First-principles data

r²SCAN+rVV10 predicts that CsZrBrCl6 in P-1 has a volumetric mass density of 3.02 g/cm3, a formation energy with respect to competing phases of 66 meV atom⁻¹ and a cohesive energy of the solid of 3.55 eV/atom.

HSE06 with spin-orbit coupling gives PbZrO3 in R3c a HSE06 valence-band-edge Rashba constant of 0.29 eV Å, an overall proportion of CBM spin polarization along one axis from HSE06 of 57 %, a difference between the minimum direct gap and the fundamental gap (HSE06+SOC) of 0.00 eV, an overall single-axis fraction of the VBM spin texture (HSE06) of 49 % and a valley splitting Δv of the valence band edge at the HSE06 level of 0.000 meV.

hybrid DFT (HSE06) gives Mo2Li2O7 in C2/m a computed minimum vertical gap between the valence and conduction bands of 4.46 eV.

DFT (r2SCAN) predicts that Ti2DyO5 in Pbam (remark: 4f moments left out) has a maximum local magnetic moment of 0.48 Bohr magnetons, a μ_0M_s of 0.00 T and an energy advantage of parallel spin alignment over the best alternative arrangement of -9 meV per magnetic atom.

derived from r²SCAN and from harmonic phonons (PBEsol) gives rutile MgF2 in P42/mnm a volumetric heat capacity at 298 K (PBEsol, harmonic approximation) of 3.11 MJ/(m³·K).

r²SCAN+rVV10 gives In2CsC4 in Pmma a volumetric mass density of 4.34 g/cm3, a formation energy with respect to competing phases of 67 meV atom⁻¹, a cohesive energy of the solid of 5.35 eV/atom and a density of states at the Fermi energy of 0.38 per eV per atom.

hybrid DFT (HSE06) gives Mn2SeS in P-6m2 a computed band gap of 2.12 eV.

PBEsol with the coupling to phonons gives Pa2O2N in P-3m1 a Sommerfeld coefficient of 12.71 mJ/(mol K²).

DFT (r2SCAN) predicts that MgLi2SbH in R3m has a volumetric mass density of 2.64 g/cm3, a formation energy with respect to competing phases of 140 meV atom⁻¹ and a cohesive energy of the solid of 2.42 eV/atom.

In the lab, Sn2P2S6 (Pc) shows a refractive index of 2.8 (single crystal, at 1313 nm). r²SCAN, of the electrons alone, at long wavelengths gives ferroelectric Sn2P2S6 a n of 2.554 and a linear birefringence of 0.169.

DFT (r2SCAN) gives PtBiSe in P213 a width of the spectral range with hyperbolic behavior of 0.00 eV, a chroma √(a*² + b*²) of 2, a lightness index L* of 76, a colour coordinate a* of -1, a yellowness (b*) of 2 and a lowest of the three principal plasma energies of 3.42 eV.

r²SCAN+rVV10 gives NiSrSi in P4/nmm a volumetric mass density of 4.18 g/cm3, a cohesive energy of the solid of 4.40 eV/atom and a density of states at the Fermi energy of 0.538 per eV per atom.

hybrid DFT (HSE06) gives Ca2ScAsO6 in R-3 a computed band gap of 5.52 eV.

DFT (r2SCAN) gives Ta2AlN3 in R3m a total magnetic moment per atom of 0.00 Bohr magnetons per atom.

DFT (r2SCAN) predicts that PdNaSb in Cmcm has a volume of 22.5 Å3/atom.

DFT (PBEsol) predicts that YNiSi in P-6m2 has a volume of 17.4 Å3/atom.

DFT (r2SCAN) gives WTa2Bi2K2O12 in Aea2 a ΔEf of -2.39 eV/atom.

DD-r²SCANH with spin-orbit coupling gives ZnSr2P2 in Pmmn a computed band gap of 1.28 eV.

When Si3N4 (P63/m) is measured, the density is 3.1 g/cm³ (β, ceramic, hot-pressed). When Si3N4 (α, P31c) is measured, the cohesive energy is 3993.2 kJ/mol. r²SCAN+rVV10 predicts that β-Si3N4 has a volumetric mass density of 3.21 g/cm3, a formation energy with respect to competing phases of -519 meV atom⁻¹ and a cohesive energy of the solid of 6.15 eV/atom.

PBEsol with the coupling to phonons gives Au2Lu in I4/mmm a Sommerfeld coefficient of 2.73 mJ/(mol K²).

r²SCAN+D4 predicts that GaPH3I3 in R3 has a volumetric mass density of 3.61 g/cm3 and a formation energy with respect to competing phases of -25 meV atom⁻¹.

HSE06+D3, of the electrons alone, at long wavelengths predicts that stibioclaudetite (SbAsO3) in P21/c has a linear birefringence of 0.197 and a n of 2.028.

DFT (r2SCAN) gives AgTaO3 in F-43m an electronic dielectric constant of 5.47, a lowest optical phonon frequency of 19 1/cm, a highest optical phonon frequency for q → 0 including the nonanalytic term of 906 1/cm and an in-phase vibration frequency of Ag and its periodic replicas of 62 1/cm.

DFT (r2SCAN) predicts that AgCaCl3 in Cmcm has a ΔEf of -1.86 eV/atom.

DFT (r2SCAN) gives VAs2 in C2/m a volume of 16.0 Å3/atom.

DFT (r2SCAN) gives Ir2GdCaH4 in Amm2 (remark: the magnetic order is undecided) a maximum local magnetic moment of 6.91 Bohr magnetons, a μ_0M_s of 0.00 T, a magnitude of the spin polarization at the Fermi level of 0.0 % and an energy advantage of parallel spin alignment over the best alternative arrangement of -3.7 meV per magnetic atom.

r²SCAN+rVV10 gives ZrNiSe2 in P3m1 a computed band gap of 0.00 eV.

DFT (r2SCAN) gives Sr4Na in P63/mmc a volumetric mass density of 2.30 g/cm3, a formation energy with respect to competing phases of 37 meV atom⁻¹, a cohesive energy of the solid of 1.62 eV/atom and a density of states at the Fermi energy of 0.98 per eV per atom.

PBEsol, from the Fermi surface predicts that AgHoSb2 in P4/nmm has a mean plasma energy ħω_p of 4.94 eV.

isotropic Eliashberg theory in r²SCAN predicts that ScGeH in Cmcm has an isotropic Eliashberg Tc (r2SCAN) of 0.5 K.

hybrid DFT (HSE06) gives CaZn2O3 in Cmc21 a total magnetic moment per atom of 0.00 Bohr magnetons per atom.

r²SCAN+rVV10 predicts that Cd2TaB3O9 in C2/c has a volume of 10.7 Å3/atom.